Simulation summary

BaLa2MnS5 (I4/mcm), T/K = 300 / DFT (r2SCAN) / lattice thermal conductivity within one 100 nm grain (a): 1.1 W/(m K) / lattice thermal conductivity within one 100 nm grain (b): 1.1 W/(m K) / lattice thermal conductivity within one 100 nm grain (c): 1.0 W/(m K)
α-MgCl2 (R-3m), at 600 K / r2SCAN+rVV10 / lattice thermal conductivity within one 100 nm grain (a): 4.2 W/(m K) / lattice thermal conductivity within one 100 nm grain (b): 4.2 W/(m K) / lattice thermal conductivity within one 100 nm grain (c): 0.54 W/(m K)
Sr3Ga2N4 (Pnna), T/K = 300 / DFT (r2SCAN) / lattice thermal conductivity within one 100 nm grain (a): 1.9 W/(m K) / lattice thermal conductivity within one 100 nm grain (b): 2.6 W/(m K) / lattice thermal conductivity within one 100 nm grain (c): 1.6 W/(m K)
FeIrBr6 (P-31c), at 300 K / r2SCAN+U+rVV10 / lattice thermal conductivity within one 100 nm grain (a): 2.7 W/(m K) / lattice thermal conductivity within one 100 nm grain (b): 2.7 W/(m K) / lattice thermal conductivity within one 100 nm grain (c): 0.51 W/(m K)
NiTe6O13 (R-3), at 300 K / r2SCAN+U / lattice thermal conductivity within one 100 nm grain (a): 1.4 W/(m K) / lattice thermal conductivity within one 100 nm grain (b): 1.4 W/(m K) / lattice thermal conductivity within one 100 nm grain (c): 1.2 W/(m K)
LaCu2O4 (C2/c), T/K = 300 / DFT (r2SCAN) / lattice thermal conductivity within one 100 nm grain (a): 6.7 W/(m K) / lattice thermal conductivity within one 100 nm grain (b): 7.4 W/(m K) / lattice thermal conductivity within one 100 nm grain (c): 6.7 W/(m K)
BaYAgTe2Se (Cmcm), T/K = 300 / r2SCAN+rVV10 / lattice thermal conductivity within one 100 nm grain (a): 1.7 W/(m K) / lattice thermal conductivity within one 100 nm grain (b): 0.86 W/(m K) / lattice thermal conductivity within one 100 nm grain (c): 1.3 W/(m K)
ThGeO4 (I41/amd), at 600 K / DFT (r2SCAN) / lattice thermal conductivity within one 100 nm grain (a): 3.9 W/(m K) / lattice thermal conductivity within one 100 nm grain (b): 3.9 W/(m K) / lattice thermal conductivity within one 100 nm grain (c): 4.2 W/(m K)
RbAgThSe3 (Cmcm), at 300 K / r2SCAN+rVV10 / lattice thermal conductivity within one 100 nm grain (a): 1.7 W/(m K) / lattice thermal conductivity within one 100 nm grain (b): 0.42 W/(m K) / lattice thermal conductivity within one 100 nm grain (c): 1.4 W/(m K)
Y2V2O7 (P-1), T/K = 600 / r2SCAN+U / lattice thermal conductivity within one 100 nm grain (a): 2.7 W/(m K) / lattice thermal conductivity within one 100 nm grain (b): 2.6 W/(m K) / lattice thermal conductivity within one 100 nm grain (c): 2.8 W/(m K)
GaTaO4 (Pnc2), at 600 K / DFT (r2SCAN) / lattice thermal conductivity within one 100 nm grain (a): 3.3 W/(m K) / lattice thermal conductivity within one 100 nm grain (b): 3.1 W/(m K) / lattice thermal conductivity within one 100 nm grain (c): 2.3 W/(m K)
MgGaAlO4 (P4122), at 600 K / DFT (r2SCAN) / lattice thermal conductivity within one 100 nm grain (a): 6.3 W/(m K) / lattice thermal conductivity within one 100 nm grain (b): 6.3 W/(m K) / lattice thermal conductivity within one 100 nm grain (c): 7.0 W/(m K)